compound, symmetry, system, theory, remark, result
TaNb2Mo3 intermetallic, "Cmmm, no. 65", -, HSE06 hybrid DFT, -, theoretical band gap 0.00 eV
ordered TaAs0.4P0.6, "P-6m2, no. 187", -, N12, -, density of states within about 0.2 eV of the Fermi level 0.133 states/eV per atom
Mo2RuNi intermetallic, "P4/mmm, no. 123", -, HSE06 hybrid DFT, -, volume 13.5 Å³ per atom
Ba3 Be1 N2 O1, "P4/mmm, no. 123", -, r2SCAN meta-GGA, -, volume 20.7 Å³ per atom
gold copper gallium selenide AuCuGa2Se4, "I-42m, no. 121", -, PET-MAD-S 1.6+D3(BJ) (machine-learned potential), -, energy of formation -0.44 eV per atom
ZnCoB, P4/nmm, -, DFT-LDA, -, energy of formation -0.09 eV per atom
ordered Sn0.2Ge0.1Si0.7, "R3m, no. 160", -, PET-OMAD-S (machine-learned potential), -, lowest optical phonon at the zone centre (negative if imaginary) 41.61 cm⁻¹; mean lattice thermal conductivity at 300 K 26.48 W/(m K); lattice thermal conductivity across the c axis at 300 K 32.23 W/(m K); lattice thermal conductivity along the c axis at 300 K 14.97 W/(m K); mean lattice thermal conductivity at 300 K with a single isotope of each element 29.31 W/(m K)
Cu3Au-type VIr3, -, -, rSCAN, -, density of states within about 0.2 eV of the Fermi level 0.475 states/eV per atom; mean Fermi velocity 5.212 10⁵ m/s
W2TiCuAl8 intermetallic, "P312, no. 149", -, MACE-MPA-0 (machine-learned potential), -, shear modulus (Hill average) 61.16 GPa; Young's modulus (Hill average) 160.2 GPa; elastic constant C11 206.1 GPa; elastic constant C12 111.5 GPa; elastic constant C13 93.84 GPa; elastic constant C33 251.1 GPa
tantalum niobium germanide TaNbGe, "Fmmm, no. 69", -, PBEsol+DMFT, -, largest lasting moment of a d shell in the paramagnet 0.094 μB; largest instantaneous moment of a d shell 1.731 μB; mass enhancement of the quasiparticles 1.058
Mg2Zn3SSe4, R3m, -, r2SCAN+D3(BJ), -, energy of formation -1.09 eV per atom
zircon-type LuVO4, "I41/amd, no. 141", uniaxial strain ε = +2% along [110], PET-MAD-S 1.6 (machine-learned potential), -, "energy relative to the unstrained cell 1.123 meV/atom; uniaxial stress, positive in tension 1.410 GPa"
Li2RaSnSe4, I-42m, -, PET-MAD-S 1.6 (machine-learned potential), -, bulk modulus 37 GPa
W2Ru5Ag intermetallic, "Amm2, no. 38", -, PET-OMAD-S (machine-learned potential), -, bulk modulus 289 GPa
C1 Mo2 Si2 Sr1, "P4/mmm, no. 123", [100]–[001] shear strain: +3.6%, PET-OMAD-S (machine-learned potential), without LO-TO splitting, top optical phonon 590 cm⁻¹
wurtzite-stannite MgCu2SiSe4, -, -, HSE06 hybrid DFT, -, theoretical band gap 2.11 eV